DFT results

We ran r2SCAN+rVV10 on a surface Al atom (bonded to 6 Ru and 4 Al, and to 2 Co of the adsorbate; 0.1 Å below the adsorbate-free surface's top heavy atom) beside reacted dicobalt hexacarbonyl tert-butylacetylene (split into C10H9Co2O4 (on Al and Ru), 2 × CO (on Ru) and H (on Ru)) on bare (110) face of RuAl (adsorbate coverage of 1.00 per nm²) (remark: other products may be lower) and found that its d_min(Al–Ru) is 2.50 Å, its largest bonded Al–Ru distance is 2.70 Å, its shortest Al-Al bond distance is 2.85 Å, its maximum bond distance r_max(Al–Al) is 3.00 Å, its minimum Al–Co bond distance to the adsorbed species is 2.46 Å and its longest Al–Co bond length to the adsorbate is 2.53 Å.